Task: estimate the r2SCAN result for a defect pair of a Si-for-Zr substitution and a Ta-for-Zr substitution in monoclinic ZrO2 (space group #14) (in the q = +1 charge state) (remark: such values missed their lab check, which had only other elements).
Answer: Zr 3d XPS binding energy shift from the pristine host (initial-state approximation, one atom 2.9 Å away from the defect center) 0.40 eV, Zr 3d XPS binding energy shift from the pristine host (initial-state approximation, one atom 4.0 Å away from the defect center) 0.40 eV, Zr 3d XPS binding energy shift from the pristine host (initial-state approximation, one atom 4.5 Å away from the defect center) 0.44 eV and Zr 3d XPS binding energy shift from the pristine host (initial-state approximation, one atom 4.7 Å away from the defect center) 0.08 eV